Simulation summary

| formula | space group | case | theory | remark | result | observed |
|---|---|---|---|---|---|---|
| tetragonal La5AgSn2 | I4/mmm | neutral La-on-Ag antisite, periodic cell with 32 atoms | HSE06 | - | electronic DOS in a window of about ±0.4 eV centered on the Fermi energy 0.846 states/eV per atom | - |
| monoclinic InGa3Sb4 | Pm | neutral Sb-site vacancy (site 1 of 4), periodic cell with 32 atoms | PBEsol | doubtful | total spin magnetic moment of the cell 0.499 μ_B; maximum spin magnetic moment on a single atom 0.066 μ_B | - |
| (100) tetragonal IrCoNi2Al4 surface | I4mm | film thickness 10.0 Å | HSE06 | doubtful: it includes the strain energy of another functional's geometry | surface energy per unit area 1.96 J/m2 | - |
| tetragonal Sr2FeO3Cl | P4/nmm | - | r2SCAN | - | lattice parameter along the a axis 3.938 Å; length of lattice vector c 14.35 Å | a = 3.92, c = 14.297 Å |
| cubic CaLaZnIn | F-43m | - | PET-OMAD-S (machine-learned potential) | without LO-TO splitting | maximum zone-center phonon frequency (no LO-TO splitting) 164 cm^-1 | - |
| (100) tetragonal Sc2Ti2Ge2N surface | I4/mmm | film thickness 8.0 Å | r2SCAN | - | work function 3.48 eV | - |
| (001) orthorhombic HfPt2Cu surface | Pmmn | film thickness 9.6 Å | LDA | - | electronic DOS in a window of about ±0.2 eV centered on the Fermi energy 0.355 states/eV per atom | - |
| InGa2N2As | P3m1 | neutral As vacancy, 24-atom cell, from the pure elements | r2SCAN | - | defect formation enthalpy ΔHf 1.68 eV | - |
| Hf3Co2Cu | P4/mmm | Fe substituting for Cu, 1 in 4 | PET-OMat-S (machine-learned potential) | - | substitutional energy -0.35 eV | - |
| Ti3CuAl2 | P2/m | - | HSE06 | - | electronic DOS in a window of about ±0.4 eV centered on the Fermi energy 0.623 states/eV per atom | - |
| (110) orthorhombic Hf3ZrCo2 surface | Pmc2_1 | film thickness 11.4 Å | HISS | - | theoretical band gap 0.00 eV | - |
| In3N2P | R3 | Pb substituting for In (site 3 of 4), 1 in 12 | r2SCAN | - | theoretical width of the largest electronic gap close to EF 0.283 eV; theoretical E_LUMO − E_HOMO 0.000 eV | - |